First-principles data

- free-standing (101) slab of polar orthorhombic (Pca21) HfO<sub>2</sub> with 8 cation layers, polar axis [001], H<sub>2</sub>O-covered surfaces (5 H<sub>2</sub>O/36 Å² each): one-shot HSE06 on r2SCAN+rVV10 orbitals and geometries (remark: the same calculation in r2SCAN+rVV10 missed its lab check; includes the effect of the field from its faces' net charge; it may have no barrier to the lower form; only metastable) energy change from the bare film (per H2O taken up, negative if favorable) -1.050 eV
- perovskite-type GdScO<sub>3</sub>, P21/m phase, (001) film, biaxial strain of 0%, a ≤ b in pseudocubic notation: LDA (remark: the same calculation in PBEsol on the r2SCAN+rVV10 structure missed its lab check; functionals give different space groups) optical permittivity along a 4.95, optical permittivity along b 4.68, optical permittivity along c 4.95
- aqueous conversion of [Cu(NO3)2(H2O)2]⁻ (tetrahedral, singlet, ligand bound by 2 O) to [Cu(NO3)2]⁻ (linear, singlet, ligand bound by 2 O), balanced by liquid water; ligand, in any protonation state: nitrate: ωB97M-V/SMD//B3LYP-D4 with no outer waters (remark: not checked against measurements) standard Gibbs energy change at 25 °C -13.1 kJ/mol
- O-covered Ir(111) (0.25 ML, fcc sites, 2×2), Si atom (bonded to 2 H and 2 Cl) of intact adsorbed SiH2Cl2, adsorbed at an areal density of 0.98/nm²: RPBE ΔSCF on r2SCAN+rVV10 geometries (remark: its lab check passed, but had no case like this; at best metastable, as a reacted form is lower) core-level Si 2p3/2 binding energy (from the Fermi level, calibrated to one measured line) 101.54 eV
- reaction of the OH⁻ anion with SiH<sub>2</sub>F–GeH<sub>3</sub> (model compound for SiGe) that cleaves the Si–Ge linkage in water, with 3 extra explicit water molecules and 1 M etchant, via an associative route: LC-ωPBE-D3(BJ)/SMD//B3LYP-D4 (remark: this method missed its lab check) Gibbs energy of the reactant complex relative to the separated reactants (25 °C) 36.4 kJ/mol, Gibbs energy of the first intermediate relative to the separated reactants (adduct, 25 °C) -18.1 kJ/mol, Gibbs energy of the second transition state relative to the separated reactants (Si-Ge breaks, 25 °C) 4.4 kJ/mol, Gibbs energy of the second intermediate relative to the separated reactants (with the bond broken and a new group on the center, 25 °C) -6.6 kJ/mol, Gibbs energy of the third transition state relative to the separated reactants (H transfer, 25 °C) -8.6 kJ/mol, Gibbs energy of the product complex relative to the separated reactants (25 °C) -95.0 kJ/mol
- formation of [Zn(NH<sub>3</sub>)<sub>2</sub>(OH)(H<sub>2</sub>O)<sub>2</sub>]⁺(aq) from [Zn(NH<sub>3</sub>)<sub>2</sub>(H<sub>2</sub>O)<sub>4</sub>]²⁺(aq) with release of H⁺ and H<sub>2</sub>O into solution: ωB97M-V/SMD//B3LYP-D4 with 12 explicit outer waters plus a DLPNO-CCSD(T) correction found without them (remark: the same calculation in ωB97M-V/SMD missed its lab check; the method's mean absolute error on like measurements is 1.9 log units) pKa at 25 °C 7.1
- SiO2 on Si(001) (model 2), Si atom (bonded to 4 Si at 2.39 to 2.56 Å; 1.4 Å from the defect's centre; 1.0 Å into the Si from the interface) at an O vacancy (charge 0; 0.2 Å into the amorphous SiO2 from the interface) in a stack: HSE06 ΔSCF (remark: atoms' shifts narrowly missed their lab check; one small model of the interface; the frozen core made Si's shifts 12% too large in test molecules) core-level Si 2p binding-energy shift (relative to the same atom without the defect) -0.69 eV
- gas-phase reaction Sn(iPr)(NMe2)3 + NH3 → Sn(iPr)(NH2)(NMe2)2 + HNMe2: CCSD(T)//PBE0-D3(BJ) (remark: not checked against measurements) reaction enthalpy at 298 K 4.4 kJ/mol
- cubic ruthenium aluminide (RuAl) in Pm-3m, #221, anti-phase boundary on the (110) plane, 1/2[1-11] shift plus lateral slip off the ideal position, plane biaxially compressed by 2%: r2SCAN (remark: this method missed its lab check) fault energy 554 mJ/m²
- gaseous SiCl3(O2CH), name: trichloro(formato)silane: PBE0-D3(BJ)//ωB97X-D3(BJ) (remark: not checked against measurements) vertical ionization energy 11.06 eV, adiabatic ionization energy 10.36 eV, adiabatic electron affinity 0.89 eV, anion vertical detachment energy 3.20 eV
- the reaction SiF3* → SiF2* + F* on Ru(0001): optB88-vdW//rev-vdW-DF2 (remark: not checked against measurements) reaction energy (each species adsorbed separately) 0.75 eV
- amorphous mixed oxide of indium, gallium and zinc in the atomic proportions 1:1:4, In atom (bonded to 5 O; to 6 O without the defect; 3.31 Å from the defect) at interstitial H (charge -1; as H on metal; nearest metals Zn at 1.6 Å, Zn at 1.8 Å, In at 2.9 Å, Zn at 3.0 Å and In at 3.3 Å): r2SCAN (remark: not checked against measurements; a learned potential made the glass; usually not the lowest form at this charge; without the cell's charged background, about 0.2 eV higher per unit of positive charge; with the core hole its sign may differ) initial-state In 1s binding-energy shift (relative to its element's mean in the defect-free film) 0.24 eV, initial-state In 1s binding-energy shift (relative to the same atom without the defect) -0.14 eV